crystal; space group; system; theory; result
Cu2MgSiSe4; Pmn2_1; compare: mixture; PBEsol against the same mixture relaxed again; energy in PBEsol above the mixture of its competing phases 23 meV per atom
SrGaH5; Pnma; (101) surface; r²SCAN; "semilocal electron affinity 2.04 eV; semilocal ionisation energy 5.96 eV"
ordered AgIn0.0625Al0.9375Se0.5S1.5; P1; (1 -3 2) surface; r²SCAN; surface energy 0.51 J/m²
YTa3O9; P2_1/m; neutral V(Ta) defect, tantalum chemical potential at its upper limit; r²SCAN; formation energy 14.80 eV
SbTe2Se6; C2/m; (2 0 -1) surface; r2SCAN+D4; surface energy 0.14 J/m²
BiTiNbO6; Pna2_1; -; HSE06; net magnetic moment 0.00 μB per atom
Si(CN2)2; Pn-3m; -; r²SCAN; formation energy -0.21 eV per atom
WMo; Fd-3m; -; r²SCAN; mean energy of a set of vacancies 3.34 eV